| formula | system | theory | remark | calculated band gap of the slab (before the kick) [eV] |
|---|---|---|---|---|
| Cl/Ge(100)-(2×1) (two Cl per dimer, one on each atom) | recoil ejection of GeCl from the surface, 50° off-normal (outward) kick at a random open azimuth on the entire GeCl unit, its Ge 2.03 Å under the highest atom and 3-fold Ge-Ge bonded to the surface, 1.28 nm² surface cell at 0 K | r2SCAN meta-GGA | on a coarse k-mesh that may miss the band edges | 1.35 |